Relaxed structures from a DFT study of SiH2I2 adsorbed on bare TiN(111), ending in Ti

They can include metastable forms and reference structures, such as a clean host or a free molecule. Learned potentials proposed many of the starting structures, and made any amorphous part.

A slab (H2I2N36O12SiTi48, net moment 5.1 μB), relaxed in r2SCAN+rVV10 with the first 48 atoms held:
101
Lattice="10.3475 0 0 -5.1737 8.9612 0 0 0 29" pbc="T T F"
O 1.725 0 5
O 6.898 0 5
O -0.862 1.494 5
O 4.311 1.494 5
O 1.725 2.987 5
O 6.898 2.987 5
O -0.862 4.481 5
O 4.311 4.481 5
O -3.449 5.974 5
O 1.725 5.974 5
O -0.862 7.468 5
O 4.311 7.468 5
Ti 3.449 0 5.95
Ti 8.623 0 5.95
Ti 0.862 1.494 5.95
Ti 6.036 1.494 5.95
Ti -1.725 2.987 5.95
Ti 3.449 2.987 5.95
Ti 0.862 4.481 5.95
Ti 6.036 4.481 5.95
Ti -1.725 5.974 5.95
Ti 3.449 5.974 5.95
Ti -4.311 7.468 5.95
Ti 0.862 7.468 5.95
N 0 0 7.17
N 5.174 0 7.17
N 2.587 1.494 7.17
N 7.761 1.494 7.17
N 0 2.987 7.17
N 5.174 2.987 7.17
N -2.587 4.481 7.17
N 2.587 4.481 7.17
N 0 5.974 7.17
N 5.174 5.974 7.17
N -2.587 7.468 7.17
N 2.587 7.468 7.17
Ti 1.725 0 8.389
Ti 6.898 0 8.389
Ti -0.862 1.494 8.389
Ti 4.311 1.494 8.389
Ti 1.725 2.987 8.389
Ti 6.898 2.987 8.389
Ti -0.862 4.481 8.389
Ti 4.311 4.481 8.389
Ti -3.449 5.974 8.389
Ti 1.725 5.974 8.389
Ti -0.862 7.468 8.389
Ti 4.311 7.468 8.389
N 3.451 0.003 9.621
N 8.624 0.001 9.631
N 0.862 1.492 9.628
N 6.042 1.503 9.626
N -1.723 2.987 9.624
N 3.452 2.992 9.627
N 0.863 4.478 9.628
N 6.035 4.489 9.628
N -1.724 5.976 9.623
N 3.45 5.976 9.632
N 0.866 7.468 9.626
N 6.032 7.472 9.635
Ti 5.186 0.009 10.845
Ti 2.583 1.495 10.865
Ti 7.766 1.495 10.872
Ti 0 2.975 10.869
Ti 5.175 2.991 10.865
Ti 2.582 4.481 10.861
Ti 7.758 4.482 10.851
Ti 0.006 5.969 10.859
Ti 5.174 5.988 10.882
Ti -2.595 7.466 10.856
Ti 2.586 7.47 10.877
Ti 5.17 8.956 10.871
N -0.858 7.478 12.04
N 6.878 0.003 12.083
N -0.854 1.478 12.114
N 4.339 1.524 12.062
N 1.731 3.013 12.081
N 6.893 2.98 12.084
N -0.843 4.458 12.064
N 4.303 4.488 12.091
N 1.721 5.969 12.086
N 6.892 5.982 12.092
N 4.322 7.474 12.116
N -3.465 8.96 12.105
Ti 3.48 0.034 13.146
Ti 0.882 1.531 13.202
Ti 6.041 1.483 13.21
Ti -1.742 3.019 13.198
Ti 3.452 2.988 13.213
Ti 0.858 4.489 13.208
Ti 6.075 4.487 13.219
Ti -1.722 5.944 13.178
Ti 3.433 5.983 13.216
Ti -4.279 7.488 13.235
Ti 0.832 7.463 13.217
Ti 3.423 8.955 13.198
H -2.562 4.476 14.198
Si -1.214 7.52 15.072
I 10.277 0.053 15.427
I 4.293 4.481 15.446
H -1.239 7.468 16.561

A slab (H2I2N36O12SiTi48, net moment 5 μB), relaxed in r2SCAN+rVV10 with the first 48 atoms held:
101
Lattice="10.3475 0 0 -5.1737 8.9612 0 0 0 29" pbc="T T F"
O 1.725 0 5
O 6.898 0 5
O -0.862 1.494 5
O 4.311 1.494 5
O 1.725 2.987 5
O 6.898 2.987 5
O -0.862 4.481 5
O 4.311 4.481 5
O -3.449 5.974 5
O 1.725 5.974 5
O -0.862 7.468 5
O 4.311 7.468 5
Ti 3.449 0 5.95
Ti 8.623 0 5.95
Ti 0.862 1.494 5.95
Ti 6.036 1.494 5.95
Ti -1.725 2.987 5.95
Ti 3.449 2.987 5.95
Ti 0.862 4.481 5.95
Ti 6.036 4.481 5.95
Ti -1.725 5.974 5.95
Ti 3.449 5.974 5.95
Ti -4.311 7.468 5.95
Ti 0.862 7.468 5.95
N 0 0 7.17
N 5.174 0 7.17
N 2.587 1.494 7.17
N 7.761 1.494 7.17
N 0 2.987 7.17
N 5.174 2.987 7.17
N -2.587 4.481 7.17
N 2.587 4.481 7.17
N 0 5.974 7.17
N 5.174 5.974 7.17
N -2.587 7.468 7.17
N 2.587 7.468 7.17
Ti 1.725 0 8.389
Ti 6.898 0 8.389
Ti -0.862 1.494 8.389
Ti 4.311 1.494 8.389
Ti 1.725 2.987 8.389
Ti 6.898 2.987 8.389
Ti -0.862 4.481 8.389
Ti 4.311 4.481 8.389
Ti -3.449 5.974 8.389
Ti 1.725 5.974 8.389
Ti -0.862 7.468 8.389
Ti 4.311 7.468 8.389
N 8.627 0.004 9.631
N 0.861 1.5 9.631
N 6.042 1.493 9.626
N -1.725 2.991 9.627
N 3.449 2.99 9.622
N 0.856 4.484 9.63
N 6.035 4.484 9.626
N -1.722 5.976 9.633
N 3.453 5.981 9.622
N -4.309 7.476 9.63
N 0.867 7.463 9.629
N -1.721 8.959 9.624
Ti 2.577 4.498 10.84
Ti 0.003 0.008 10.869
Ti 2.582 1.483 10.851
Ti 7.762 1.491 10.872
Ti 0.001 3 10.883
Ti 5.18 2.981 10.853
Ti 7.755 4.485 10.867
Ti -0.002 5.966 10.87
Ti 5.178 5.983 10.864
Ti -2.584 7.471 10.872
Ti 2.593 7.476 10.867
Ti 0.003 8.953 10.864
N 4.31 4.489 12.047
N 1.727 0.002 12.099
N 6.896 0.025 12.078
N -0.856 1.501 12.111
N 4.327 1.468 12.059
N 1.74 3.005 12.069
N 6.894 2.994 12.082
N -0.865 4.488 12.102
N 1.722 5.973 12.109
N 6.882 5.958 12.08
N -0.859 7.461 12.107
N 4.322 7.487 12.101
Ti 3.465 2.991 13.135
Ti 3.47 0.025 13.214
Ti 8.612 0.013 13.207
Ti 0.898 1.525 13.214
Ti 6.03 1.506 13.214
Ti 8.602 3.01 13.209
Ti 0.901 4.476 13.247
Ti 6.011 4.474 13.234
Ti -1.751 5.955 13.188
Ti 3.467 5.968 13.211
Ti -4.294 7.461 13.193
Ti 0.882 7.508 13.192
Si 3.054 4.384 15.116
H 3.386 5.97 15.073
I 0.031 0.02 15.42
I -0.124 6.104 15.415
H 2.903 4.347 16.597

A slab (H2I2N36O12SiTi48, net moment 3.7 μB), relaxed in r2SCAN+rVV10 with the first 48 atoms held:
101
Lattice="10.3475 0 0 -5.1737 8.9612 0 0 0 29" pbc="T T F"
O 1.725 0 5
O 6.898 0 5
O -0.862 1.494 5
O 4.311 1.494 5
O 1.725 2.987 5
O 6.898 2.987 5
O -0.862 4.481 5
O 4.311 4.481 5
O -3.449 5.974 5
O 1.725 5.974 5
O -0.862 7.468 5
O 4.311 7.468 5
Ti 3.449 0 5.95
Ti 8.623 0 5.95
Ti 0.862 1.494 5.95
Ti 6.036 1.494 5.95
Ti -1.725 2.987 5.95
Ti 3.449 2.987 5.95
Ti 0.862 4.481 5.95
Ti 6.036 4.481 5.95
Ti -1.725 5.974 5.95
Ti 3.449 5.974 5.95
Ti -4.311 7.468 5.95
Ti 0.862 7.468 5.95
N 0 0 7.17
N 5.174 0 7.17
N 2.587 1.494 7.17
N 7.761 1.494 7.17
N 0 2.987 7.17
N 5.174 2.987 7.17
N -2.587 4.481 7.17
N 2.587 4.481 7.17
N 0 5.974 7.17
N 5.174 5.974 7.17
N -2.587 7.468 7.17
N 2.587 7.468 7.17
Ti 1.725 0 8.389
Ti 6.898 0 8.389
Ti -0.862 1.494 8.389
Ti 4.311 1.494 8.389
Ti 1.725 2.987 8.389
Ti 6.898 2.987 8.389
Ti -0.862 4.481 8.389
Ti 4.311 4.481 8.389
Ti -3.449 5.974 8.389
Ti 1.725 5.974 8.389
Ti -0.862 7.468 8.389
Ti 4.311 7.468 8.389
N 3.445 0.002 9.632
N 8.626 0.002 9.63
N 0.863 1.492 9.626
N 6.034 1.493 9.632
N -1.722 2.987 9.627
N 3.45 2.989 9.629
N 0.868 4.487 9.625
N 6.039 4.484 9.628
N -1.724 5.976 9.627
N 3.458 5.98 9.629
N -4.309 7.472 9.635
N 0.864 7.473 9.63
Ti 0.006 2.983 10.841
Ti 2.586 1.496 10.863
Ti 7.758 1.499 10.858
Ti 5.175 2.984 10.87
Ti 2.589 4.494 10.871
Ti 7.761 4.472 10.864
Ti 0.008 5.978 10.867
Ti 5.19 5.981 10.872
Ti -2.589 7.464 10.86
Ti 2.587 7.466 10.856
Ti -5.169 8.956 10.877
Ti -0.018 8.958 10.867
N 1.727 0 12.095
N 6.867 0.003 12.077
N 4.311 1.504 12.088
N 9.474 1.494 12.075
N 1.745 3.016 12.074
N 6.903 2.99 12.077
N -0.849 4.457 12.067
N 4.32 4.49 12.086
N -3.437 5.965 12.102
N 1.75 5.984 12.076
N -0.872 7.48 12.121
N 4.309 7.463 12.09
Ti 3.428 0.042 13.211
Ti 0.825 1.541 13.202
Ti 6.043 1.521 13.211
Ti -1.7 2.994 13.215
Ti 3.461 3 13.213
Ti 0.866 4.479 13.188
Ti 6.051 4.465 13.21
Ti -1.718 5.948 13.177
Ti 3.463 5.973 13.216
Ti 0.884 7.442 13.205
Ti -4.307 7.51 13.249
Ti 3.444 8.948 13.224
H 0.033 3.053 14.181
Si 10.285 0.083 15.071
I -2.38 7.287 15.431
I 1.602 8.955 15.423
H 0.005 0.145 16.56

A slab (H2I2N36O12SiTi48, net moment 4.3 μB), relaxed in r2SCAN+rVV10 with the first 48 atoms held:
101
Lattice="10.3475 0 0 -5.1737 8.9612 0 0 0 29" pbc="T T F"
O 1.725 0 5
O 6.898 0 5
O -0.862 1.494 5
O 4.311 1.494 5
O 1.725 2.987 5
O 6.898 2.987 5
O -0.862 4.481 5
O 4.311 4.481 5
O -3.449 5.974 5
O 1.725 5.974 5
O -0.862 7.468 5
O 4.311 7.468 5
Ti 3.449 0 5.95
Ti 8.623 0 5.95
Ti 0.862 1.494 5.95
Ti 6.036 1.494 5.95
Ti -1.725 2.987 5.95
Ti 3.449 2.987 5.95
Ti 0.862 4.481 5.95
Ti 6.036 4.481 5.95
Ti -1.725 5.974 5.95
Ti 3.449 5.974 5.95
Ti -4.311 7.468 5.95
Ti 0.862 7.468 5.95
N 0 0 7.17
N 5.174 0 7.17
N 2.587 1.494 7.17
N 7.761 1.494 7.17
N 0 2.987 7.17
N 5.174 2.987 7.17
N -2.587 4.481 7.17
N 2.587 4.481 7.17
N 0 5.974 7.17
N 5.174 5.974 7.17
N -2.587 7.468 7.17
N 2.587 7.468 7.17
Ti 1.725 0 8.389
Ti 6.898 0 8.389
Ti -0.862 1.494 8.389
Ti 4.311 1.494 8.389
Ti 1.725 2.987 8.389
Ti 6.898 2.987 8.389
Ti -0.862 4.481 8.389
Ti 4.311 4.481 8.389
Ti -3.449 5.974 8.389
Ti 1.725 5.974 8.389
Ti -0.862 7.468 8.389
Ti 4.311 7.468 8.389
N 3.449 0.001 9.622
N 8.618 0.002 9.624
N 0.866 1.492 9.625
N 6.035 1.499 9.629
N -1.719 2.99 9.627
N 3.455 2.992 9.63
N 0.864 4.482 9.629
N 6.043 4.487 9.631
N -1.721 5.973 9.633
N 3.449 5.979 9.626
N -4.308 7.467 9.627
N 0.856 7.469 9.627
Ti 5.166 8.959 10.843
Ti 5.172 0.01 10.859
Ti 2.593 1.5 10.86
Ti 7.757 1.492 10.866
Ti 0.009 2.977 10.863
Ti 5.179 2.998 10.87
Ti -2.578 4.487 10.882
Ti 2.591 4.485 10.869
Ti -0.004 5.97 10.864
Ti 5.173 5.966 10.861
Ti -2.582 7.454 10.862
Ti 2.568 7.468 10.863
N 6.9 0.004 12.057
N -0.853 1.49 12.076
N 4.337 1.533 12.091
N 1.723 2.967 12.066
N 6.902 3.001 12.107
N -0.852 4.477 12.099
N 4.315 4.484 12.104
N -3.441 5.985 12.084
N 1.712 5.973 12.109
N -0.857 7.461 12.101
N 4.282 7.468 12.065
N -3.454 8.957 12.067
Ti 3.447 0.02 13.168
Ti 8.637 0.002 13.197
Ti 0.866 1.463 13.233
Ti 6.069 1.486 13.193
Ti -1.698 2.974 13.202
Ti 3.425 2.996 13.187
Ti 0.857 4.437 13.182
Ti 6.047 4.526 13.22
Ti 3.449 6.001 13.207
Ti -4.32 7.487 13.208
Ti 0.885 7.506 13.2
Ti -1.735 6.013 13.26
H 5.117 8.948 14.17
Si -2.691 7.672 15.072
I 5.159 2.976 15.412
I 0.245 5.851 15.425
H -2.568 7.714 16.558

A slab (H2I2N36O12SiTi48, net moment 3.3 μB), relaxed in r2SCAN+rVV10 with the first 48 atoms held:
101
Lattice="10.3475 0 0 -5.1737 8.9612 0 0 0 29" pbc="T T F"
O 1.725 0 5
O 6.898 0 5
O -0.862 1.494 5
O 4.311 1.494 5
O 1.725 2.987 5
O 6.898 2.987 5
O -0.862 4.481 5
O 4.311 4.481 5
O -3.449 5.974 5
O 1.725 5.974 5
O -0.862 7.468 5
O 4.311 7.468 5
Ti 3.449 0 5.95
Ti 8.623 0 5.95
Ti 0.862 1.494 5.95
Ti 6.036 1.494 5.95
Ti -1.725 2.987 5.95
Ti 3.449 2.987 5.95
Ti 0.862 4.481 5.95
Ti 6.036 4.481 5.95
Ti -1.725 5.974 5.95
Ti 3.449 5.974 5.95
Ti -4.311 7.468 5.95
Ti 0.862 7.468 5.95
N 0 0 7.17
N 5.174 0 7.17
N 2.587 1.494 7.17
N 7.761 1.494 7.17
N 0 2.987 7.17
N 5.174 2.987 7.17
N -2.587 4.481 7.17
N 2.587 4.481 7.17
N 0 5.974 7.17
N 5.174 5.974 7.17
N -2.587 7.468 7.17
N 2.587 7.468 7.17
Ti 1.725 0 8.389
Ti 6.898 0 8.389
Ti -0.862 1.494 8.389
Ti 4.311 1.494 8.389
Ti 1.725 2.987 8.389
Ti 6.898 2.987 8.389
Ti -0.862 4.481 8.389
Ti 4.311 4.481 8.389
Ti -3.449 5.974 8.389
Ti 1.725 5.974 8.389
Ti -0.862 7.468 8.389
Ti 4.311 7.468 8.389
N 8.629 0.006 9.626
N 0.865 1.493 9.625
N 6.034 1.498 9.63
N -1.727 2.991 9.625
N 3.447 2.991 9.63
N 0.865 4.485 9.626
N 6.033 4.479 9.629
N -1.723 5.972 9.631
N 3.453 5.98 9.625
N -4.306 7.467 9.631
N 0.865 7.473 9.624
N -1.724 8.958 9.629
Ti -0.004 2.982 10.847
Ti 5.173 0.004 10.867
Ti 2.591 1.487 10.863
Ti 7.754 1.5 10.858
Ti 5.166 2.986 10.864
Ti 2.591 4.494 10.861
Ti 7.745 4.479 10.87
Ti 0.004 5.981 10.859
Ti 5.179 5.971 10.864
Ti -2.587 7.46 10.864
Ti 2.588 7.472 10.86
Ti -5.155 8.953 10.867
N -0.86 1.499 12.077
N 4.316 1.517 12.106
N 1.704 2.989 12.067
N 6.876 2.978 12.093
N -0.849 4.465 12.067
N 4.309 4.48 12.104
N -3.432 5.99 12.111
N 1.728 6.008 12.066
N -0.859 7.464 12.104
N 4.298 7.477 12.078
N -3.426 8.95 12.094
N 1.739 8.951 12.079
Ti 3.454 0.007 13.185
Ti 8.636 0.029 13.218
Ti 0.852 1.506 13.205
Ti 6.049 1.485 13.19
Ti -1.711 3 13.204
Ti 3.401 3.002 13.22
Ti 0.88 4.501 13.183
Ti 6.029 4.494 13.21
Ti -1.688 5.935 13.223
Ti 3.45 6.006 13.201
Ti 0.897 7.473 13.204
Ti 6.02 7.46 13.209
H 5.156 5.997 14.169
Si 0.031 3.051 15.069
I 5.183 2.92 15.418
I -2.508 7.522 15.419
H 0.023 3.042 16.56

A slab (H2I2N36O12SiTi48), relaxed in rev-vdW-DF2 with the first 48 atoms held:
101
Lattice="10.362 0 0 -5.181 8.9737 0 0 0 29.0406" pbc="T T F"
O 1.727 0 5.007
O 6.908 0 5.007
O -0.863 1.496 5.007
O 4.317 1.496 5.007
O 1.727 2.991 5.007
O 6.908 2.991 5.007
O -0.863 4.487 5.007
O 4.317 4.487 5.007
O -3.454 5.982 5.007
O 1.727 5.982 5.007
O -0.863 7.479 5.007
O 4.317 7.479 5.007
Ti 3.454 0 5.958
Ti 8.635 0 5.958
Ti 0.863 1.496 5.958
Ti 6.045 1.496 5.958
Ti -1.727 2.991 5.958
Ti 3.454 2.991 5.958
Ti 0.863 4.487 5.958
Ti 6.045 4.487 5.958
Ti -1.727 5.982 5.958
Ti 3.454 5.982 5.958
Ti -4.317 7.479 5.958
Ti 0.863 7.479 5.958
N 0 0 7.18
N 5.181 0 7.18
N 2.591 1.496 7.18
N 7.772 1.496 7.18
N 0 2.991 7.18
N 5.181 2.991 7.18
N -2.591 4.487 7.18
N 2.591 4.487 7.18
N 0 5.982 7.18
N 5.181 5.982 7.18
N -2.591 7.479 7.18
N 2.591 7.479 7.18
Ti 1.727 0 8.401
Ti 6.908 0 8.401
Ti -0.863 1.496 8.401
Ti 4.317 1.496 8.401
Ti 1.727 2.991 8.401
Ti 6.908 2.991 8.401
Ti -0.863 4.487 8.401
Ti 4.317 4.487 8.401
Ti -3.454 5.982 8.401
Ti 1.727 5.982 8.401
Ti -0.863 7.479 8.401
Ti 4.317 7.479 8.401
N 8.641 0.006 9.639
N 0.867 1.495 9.638
N 6.041 1.5 9.642
N -1.73 2.994 9.638
N 3.451 2.996 9.641
N 0.865 4.49 9.64
N 6.042 4.486 9.641
N -1.726 5.979 9.642
N 3.457 5.989 9.638
N -4.312 7.477 9.644
N 0.866 7.483 9.638
N -1.726 8.972 9.64
Ti 5.18 0.003 10.88
Ti 2.594 1.49 10.873
Ti 7.763 1.5 10.871
Ti -0.004 2.986 10.865
Ti 5.174 2.993 10.874
Ti 2.593 4.503 10.875
Ti 7.757 4.483 10.883
Ti 0.004 5.99 10.872
Ti 5.186 5.98 10.878
Ti -2.587 7.472 10.874
Ti 2.591 7.483 10.873
Ti -5.163 8.965 10.88
N -0.861 1.5 12.097
N 4.321 1.52 12.129
N 1.704 2.994 12.088
N 6.886 2.984 12.114
N -0.85 4.469 12.089
N 4.311 4.484 12.126
N -3.433 5.994 12.13
N 1.729 6.014 12.099
N -0.859 7.473 12.133
N 4.303 7.493 12.107
N -3.434 8.963 12.113
N 1.744 8.964 12.107
Ti 3.452 0.003 13.193
Ti 8.65 0.036 13.225
Ti 0.855 1.508 13.221
Ti 6.054 1.492 13.197
Ti -1.714 3 13.222
Ti 3.404 3 13.221
Ti 0.878 4.504 13.203
Ti 6.024 4.502 13.223
Ti -1.696 5.941 13.224
Ti 3.467 6.015 13.21
Ti 0.897 7.489 13.212
Ti 6.035 7.459 13.222
H 5.164 6.004 14.201
Si 0.024 3.033 15.095
I 5.2 2.913 15.428
I -2.503 7.542 15.431
H 0.019 3.033 16.597

A slab (H2I2N36O12SiTi48), relaxed in vdW-DF2 with the first 48 atoms held:
101
Lattice="10.6041 0 0 -5.3021 9.1834 0 0 0 29.7192" pbc="T T F"
O 1.768 0 5.124
O 7.069 0 5.124
O -0.883 1.531 5.124
O 4.418 1.531 5.124
O 1.768 3.061 5.124
O 7.069 3.061 5.124
O -0.883 4.592 5.124
O 4.418 4.592 5.124
O -3.535 6.122 5.124
O 1.768 6.122 5.124
O -0.883 7.653 5.124
O 4.418 7.653 5.124
Ti 3.534 0 6.098
Ti 8.837 0 6.098
Ti 0.883 1.531 6.098
Ti 6.186 1.531 6.098
Ti -1.768 3.061 6.098
Ti 3.534 3.061 6.098
Ti 0.883 4.592 6.098
Ti 6.186 4.592 6.098
Ti -1.768 6.122 6.098
Ti 3.534 6.122 6.098
Ti -4.418 7.653 6.098
Ti 0.883 7.653 6.098
N 0 0 7.348
N 5.302 0 7.348
N 2.651 1.531 7.348
N 7.953 1.531 7.348
N 0 3.061 7.348
N 5.302 3.061 7.348
N -2.651 4.592 7.348
N 2.651 4.592 7.348
N 0 6.122 7.348
N 5.302 6.122 7.348
N -2.651 7.653 7.348
N 2.651 7.653 7.348
Ti 1.768 0 8.597
Ti 7.069 0 8.597
Ti -0.883 1.531 8.597
Ti 4.418 1.531 8.597
Ti 1.768 3.061 8.597
Ti 7.069 3.061 8.597
Ti -0.883 4.592 8.597
Ti 4.418 4.592 8.597
Ti -3.535 6.122 8.597
Ti 1.768 6.122 8.597
Ti -0.883 7.653 8.597
Ti 4.418 7.653 8.597
N 8.844 0.007 9.858
N 0.886 1.532 9.862
N 6.183 1.535 9.865
N -1.768 3.065 9.861
N 3.532 3.064 9.865
N 0.885 4.595 9.862
N 6.183 4.588 9.866
N -1.767 6.118 9.867
N 3.538 6.127 9.858
N -4.413 7.651 9.867
N 0.885 7.657 9.858
N -1.769 9.18 9.864
Ti 5.298 0.001 11.126
Ti 2.652 1.522 11.123
Ti 7.945 1.54 11.12
Ti -0.002 3.06 11.131
Ti 5.291 3.056 11.134
Ti 2.654 4.607 11.124
Ti 7.935 4.584 11.135
Ti 0.003 6.13 11.122
Ti 5.308 6.116 11.124
Ti -2.65 7.64 11.133
Ti 2.656 7.661 11.119
Ti -5.28 9.175 11.131
N -0.88 1.536 12.377
N 4.424 1.555 12.422
N 7.043 3.05 12.403
N 1.742 3.064 12.371
N -0.868 4.573 12.373
N 4.414 4.583 12.415
N -3.514 6.139 12.421
N 1.77 6.156 12.368
N -0.883 7.647 12.422
N 4.4 7.665 12.378
N -3.511 9.169 12.402
N 1.784 9.171 12.378
Ti 3.536 0.013 13.494
Ti 8.85 0.038 13.525
Ti 0.872 1.541 13.542
Ti 6.213 1.507 13.507
Ti -1.754 3.07 13.543
Ti 3.464 3.071 13.526
Ti 0.904 4.616 13.532
Ti 6.179 4.613 13.525
Ti -1.724 6.065 13.53
Ti 3.535 6.156 13.512
Ti 6.149 7.646 13.53
Ti 0.926 7.657 13.509
H 5.273 6.144 14.483
Si 0.021 3.096 15.423
I 5.326 2.975 15.807
I -2.563 7.725 15.809
H 0.015 3.092 16.916
